* monoclinic ZrO₂ (No. 14), selenium replacing oxygen, O site in a shell of 3 Zr, mean radius 2.09 Å, charge states +8 and +7 with net moments of 0 μB and 1 μB respectively: HISS (remark: it has rearranged away from the named sites; one charge is never the lowest (negative U); an unsure charge correction; this method missed its lab check) (7+/8+) thermodynamic transition level above the valence band edge 1.82 eV, (7+/8+) thermodynamic transition level below the conduction band edge 4.31 eV
* WC (No. 187), WC-type phase, uniaxially strained normal to (10-10), no Poisson relaxation: r²SCAN minimum acoustic wave modulus ρv_min² (18% strain in tension) 54.2 GPa
* [Hf(C₇H₅O₂)(OH)₃(H₂O)₂](aq), pentagonal bipyramidal, singlet, ligand bound by 2 carboxyl O; ligand, in any protonation state: benzoate: B3LYP-D4/C-PCM with 12 explicit outer waters d_av(Hf–O_carboxyl) 2.318 Å, average Hf–OH bond length 2.059 Å, d_avg(Hf–OH₂) 2.284 Å, hydrogen-bond number N_HB (donor: solute, acceptor: outer waters) 6, number of H-bonds accepted by the solute from the outer waters 8
* ligand-exchange reaction Mo(C3H5)(C5H5)(CO)2 + SiCl₄ → MoCl(C5H5)(CO)2 + SiCl₃CH₂CHCH₂ in the gas phase: transition-state theory with Eckart tunneling on PW6B95-D3(BJ)//ωB97X-D3(BJ) (remark: not checked against measurements; part of the path wasn't followed, so the barrier may be higher) common logarithm of the high-pressure limiting rate coefficient in cm³ molecule⁻¹ s⁻¹ at 100 °C -38.6, common logarithm of the high-pressure limiting rate coefficient in cm³ molecule⁻¹ s⁻¹ at 200 °C -33.7, common logarithm of the high-pressure limiting rate coefficient in cm³ molecule⁻¹ s⁻¹ at 300 °C -30.5, common logarithm of the high-pressure limiting rate coefficient in cm³ molecule⁻¹ s⁻¹ at 400 °C -28.3
* MoH2Cp2 adsorbed on Si-terminated tetragonal MoSi2(112) precovered with 3.6 N(CH3)2 per nm², A = 1.65 nm²: r2SCAN+rVV10//rev-vdW-DF2 (remark: the same calculation in rev-vdW-DF2 missed its lab check on clean surfaces) surface binding energy of the adsorbate, E_b (negative if bound) -0.71 eV
* Si₂₈B₆P₄O₇₅ model of BPSG with three B and two P for every 14 Si, reaction Si-O + HBr → Si-Br + H-O of one molecule with one Si-O bond, one typical scissile bond of 1.63 Å in the bare host, first coordination shell of the Si to be attacked: 4 O, of the leaving O: 2 Si subtending 141°: r2SCAN+rVV10 (remark: the glass is a bond-switching model) Bader effective charge of the Si being attacked 3.27 e, leaving O Bader charge -1.64 e
* extra Co atom in OSG (SiCOH) with a CH3:Si ratio of 1:3, defect charge +2, energetically preferred site of each cell, arithmetic mean over cells: r²SCAN (remark: this method missed its lab check; the glass is a bond-switching model) nearest-neighbor distance of Co 2.07 Å
* HfB₂ (No. 191), tin replacing hafnium: r²SCAN Bader charge on Sn 1.13 e, magnetic moment on the Sn atom 0 Bohr magnetons, defect relaxation volume 2.7 Å³, shortest tin-boron distance 2.56 Å, shortest tin-hafnium distance 3.11 Å